formula, space group, method, formation energy [eV per atom], observed
Zn2BeSe3, I-4m2, r2SCAN+rVV10, -0.8, -
cubic cesium manganese trifluoride, -, r2SCAN+U, -3.0, -
Na2GeO3, Cmc21, DFT-HSE06, -1.8, -
1T-titanium ditelluride, -, r2SCAN+rVV10, -0.8, formation enthalpy = -0.736 eV/atom
Y4Sb3, I-43d, DFT-r2SCAN, -1.2, -
Nb8Ni2PdSb4, I-42m, DFT-PBEsol, -0.3, -
Zr₂IrAl₃, R3̄m, DFT-r2SCAN, -0.8, -
Cu₈Ga, I4/mmm, r2SCAN+rVV10, 0.0, -
wurtzite aluminum nitride, -, r2SCAN+rVV10, -1.7, formation enthalpy = -80 kcal/mol (291 K)
Nb3GaC, Cmcm, DFT-r2SCAN, -0.6, -
ZrNb₃C₄, R3̄m, DFT-r2SCAN, -0.7, -
ErRhIn, P6̄2m, DFT-r2SCAN, -0.9, -
CsSnSe₃, P1̄, r2SCAN+rVV10, -0.8, -
iridium trioxide (IrO₃), R3̄c, DFT-r2SCAN, -0.6, -
Nb8Mo7SbO32, Fmm2, DFT-HSE06, -2.2, -
Sc₂TcAg, P4/mmm, r2SCAN+rVV10, -0.3, -